First-principles data

rhombohedral BaTiO3 [R3m], substitutional germanium on the titanium site (Ge_{Ti}) by HSE06 (remark: this charge state isn't settled) => distance from the Ge atom to its nearest neighbour, O (charge +2) 1.76 Å, displacement of the Ge atom from the lattice site (charge +2) 0.27 Å, distance from the Ge atom to its nearest neighbour, O (charge 0) 1.87 Å, displacement of the Ge atom from the lattice site (charge 0) 0.08 Å, distance from the Ge atom to its nearest neighbour, O (charge -2) 1.95 Å, displacement of the Ge atom from the lattice site (charge -2) 0.23 Å
cubic SrTiO3 [Pm-3m], Ge on Ti's site by DD-RSH-CAM (remark: this charge state isn't settled) => distance from the Ge atom to its nearest neighbour, O (charge +2) 1.77 Å, displacement of the Ge atom from the lattice site (charge +2) 0.27 Å, distance from the Ge atom to its nearest neighbour, O (charge 0) 1.92 Å, displacement of the Ge atom from the lattice site (charge 0) 0.00 Å
bromellite (BeO), substitutional germanium on the beryllium site (Ge_{Be}) by r2SCAN => distance from the Ge atom to its nearest neighbour, O (charge -4) 1.99 Å, displacement of the Ge atom from the lattice site (charge -4) 0.42 Å
tetragonal PbTiO3 [P4mm], substitutional germanium on the titanium site (Ge_{Ti}) by r2SCAN (remark: this charge state isn't settled) => distance from the Ge atom to its nearest neighbour, O (charge +2) 1.80 Å, displacement of the Ge atom from the lattice site (charge +2) 0.10 Å, distance from the Ge atom to its nearest neighbour, O (charge -2) 1.94 Å, displacement of the Ge atom from the lattice site (charge -2) 0.17 Å
wurtzite ZnO, substitutional germanium on the zinc site (Ge_{Zn}) by r2SCAN => distance from the Ge atom to its nearest neighbour, O (charge +2) 1.78 Å, displacement of the Ge atom from the lattice site (charge +2) 0.01 Å
Zn2SnO4 [P4122], Ge on Zn's site, on the 4a site with 6 O neighbours at a mean 2.13 Å by HSE06 => distance from the Ge atom to its nearest neighbour, O (charge +2) 1.89 Å, displacement of the Ge atom from the lattice site (charge +2) 0.07 Å